| crystal | system | functional | remark | mean number of cations bound to N | mean bond length of N [Å] | mean Bader charge of N [e] | shortest distance from N to N [Å] | shortest distance from N to O vacancy [Å] | mean change in the bond vectors far from the dopants [Å] |
|---|---|---|---|---|---|---|---|---|---|
| freestanding 6-cation-layer (100) slab cleaved from bulk C2/m β-Ga2O3 | indexed on a 12.2 × 3.0 × 5.8 Å cell, 2×1 cell, bare, doped with 2 N for O and 1 O vacancy per 35 Å² cell, dopants in the middle layers | r2SCAN+rVV10 | not checked against measurements | 4 | 1.920 | -1.60 | 3.11 | 3.28 | 0.03 |